Computed values

| formula | symmetry | system | functional | remark | distance between the Ti-O neighbours that the load stretches most (at 38.5% shear strain) [Å] |
|---|---|---|---|---|---|
| TiO₂ | No. 136 | rutile-type structure, shear on (010) along [001], other stresses relaxed | r²SCAN | past the first instability in r2SCAN | 2.222 |